Computed values

Crystal	Space group	System	Theory	Remark	Isotropic ⁶⁹Ga hyperfine coupling a [MHz]	Axial ⁶⁹Ga hyperfine coupling b (A∥ = a + 2b) [MHz]
wurtzite GaN	P63mc	vacancy of Ga next to interstitial H, charge 0, spin 1, about Cs symmetry, nucleus: Ga with 4 N at 1.93 to 1.95 Å, 1.93 Å from the atom with the most spin, mean of 2 alike, the lower in isotropic coupling's size of 2 such	DD-PBE0 on HSE06 geometries	the isotropic part lacks core polarization	-48.0	0.41
beta-gallium oxide	C2/m	Mg on the Ga site, charge +1, spin 1, on the Ga site with 6 O at a mean 2.00 Å, about C1 symmetry, nucleus: Ga with 4 O at 1.81 to 1.90 Å, 3.34 Å from the atom with the most spin	r2SCAN on HSE06 geometries	the isotropic part lacks core polarization; in a test radical the isotropic part was over 25% off the all-electron value	-31.6	-0.64